* gaseous SnMe3(OiPr), name: isopropoxotrimethyltin: binary-encounter-Bethe (BEB) theory on G0W0 levels//ωB97X-D3(BJ) (remark: not checked against measurements) electron-impact ionization rate coefficient (Maxwellian electrons, kT = 2 eV) 5.4e-16 m³/s, electron-impact ionization rate coefficient (Maxwellian electrons, kT = 3 eV) 4.6e-15 m³/s, electron-impact ionization rate coefficient (Maxwellian electrons, kT = 5 eV) 3.2e-14 m³/s, electron-impact ionization rate coefficient (Maxwellian electrons, kT = 10 eV) 1.7e-13 m³/s
* gaseous AlMe2(OPh), name: dimethyl(phenoxo)aluminium: binary-encounter-Bethe (BEB) theory on G0W0 levels//ωB97X-D3(BJ) (remark: not checked against measurements) electron-impact ionization rate coefficient (Maxwellian electrons, kT = 2 eV) 8.3e-16 m³/s, electron-impact ionization rate coefficient (Maxwellian electrons, kT = 3 eV) 6e-15 m³/s, electron-impact ionization rate coefficient (Maxwellian electrons, kT = 5 eV) 3.6e-14 m³/s, electron-impact ionization rate coefficient (Maxwellian electrons, kT = 10 eV) 1.8e-13 m³/s